r²SCAN gives the (0001) face of Pt7Ag2 in P-31m (13.8 Å slab) a work function of 5.75 eV. DFT-LDA gives the (10-10) face of Ti2Co3Ge in P6_3/mmc (4.2 Å slab) a work function of 4.09 eV. HSE predicts that the (110) face of VPd2Au2 in I4/mmm (3.9 Å slab) has a work function of 4.86 eV. rev-vdW-DF2 gives the (110) face of ScV2 in I4/mmm (9.0 Å slab) a work function of 4.12 eV. v2-sregTM predicts that the (101) surface of ZrCd in P4/nmm (8.7 Å film) has a work function of 3.73 eV. r²SCAN+rVV10 predicts that the (110) face of MnNiN2 in I-42d (7.5 Å slab) has a work function of 5.08 eV. r²SCAN+SOC predicts that the (11-20) face of BaLaAu4 in P6/mmm (9.5 Å slab) has a work function of 3.37 eV. HSE predicts that the (010) face of PdAuAg4 in C2/m (8.1 Å slab) has a work function of 4.34 eV. r²SCAN predicts that the (10-10) surface of AuNiBi2 in P-3m1 (3.8 Å film) (remark: doubtful) has a work function of 4.24 eV. optB88-vdW gives the (010) surface of Y2RhSn in P21/m (7.7 Å film) a work function of 3.58 eV. vdW-DF-cx predicts that the (101) face of TiHg in P4/mmm (14.4 Å slab) (remark: doubtful) has a work function of 3.77 eV. GGA-PBEsol predicts that the (100) face of Sc4TiO4Se4 in C2/m (19.7 Å slab) has a work function of 3.91 eV. r²SCAN+rVV10 gives the (110) surface of Ir4Ni5 in I4/mmm (11.0 Å film) a work function of 5.32 eV. r²SCAN gives the (110) face of TiTaWAl in P4mm (9.2 Å slab) a work function of 4.87 eV. r²SCAN predicts that a (001) film of SrPd5Bi2 (about 12 Å thick (on the ordered crystal's own axes), with As for the outermost Bi) has a work function of 4.82 eV. r²SCAN+SOC gives the (110) face of Zr2AuB2 in Cmmm (12.2 Å slab) a work function of 3.39 eV. SG4 gives the (0001) surface of MoZn3 in P63/mmc (11.1 Å film) a work function of 4.41 eV. GGA-PBEsol predicts that the (11-20) face of Ti2GaN in R3m (8.9 Å slab) has a work function of 3.26 eV. GGA-PBEsol predicts that the (100) face of Mg3IrCu in Cmcm (6.7 Å slab) (remark: doubtful: the cell's symmetry or starting geometry may have kept it from a lower structure) has a work function of 4.05 eV. GGA-PBEsol predicts that the (100) face of W2CoPt in I4/mmm (7.5 Å slab) has a work function of 4.73 eV. r²SCAN+SOC predicts that the (100) face of Sr3BiS4 in I4/mmm (12.0 Å slab) has a work function of 3.40 eV. r²SCAN+SOC predicts that the (100) face of WTi3Mo2C6 in C2/m (13.7 Å slab) has a work function of 3.97 eV. MVS gives the (100) face of Nb2MoGa2 in P4/mbm (6.7 Å slab) a work function of 4.35 eV. HSE12s gives a (110)-oriented slab of Ta3Ag2 (thickness of about 7 Å, with substitution of the outermost Ag by Cd) a work function of 4.61 eV. GGA-PBEsol gives the (010) surface of Ni3Cu2Ga in Cmmm (10.9 Å film) a work function of 4.85 eV. GGA-PBEsol gives the (100) face of In8Al in I4/mmm (10.1 Å slab) a work function of 3.85 eV. HSE03 gives the (11-20) face of ScNbC2 in P6_3/mmc (8.0 Å slab) a work function of 3.51 eV. r²SCAN+rVV10 predicts that the (11-20) surface of Ni3C in P6322 (6.8 Å film) has a work function of 4.64 eV. r²SCAN predicts that the (11-20) face of In3Te in R-3m (4.1 Å slab) has a work function of 4.14 eV. MS-PBEl gives a (001)-oriented slab of WCr (thickness of about 12 Å, with substitution of the outermost W by Ta) a work function of 4.24 eV. r²SCAN predicts that the (11-20) surface of Nb2C in P-3m1 (7.8 Å film) has a work function of 3.32 eV. optPBE-vdW gives the (10-11) face of Mg6Pt2Ag in P-3m1 (14.4 Å slab) a work function of 3.85 eV.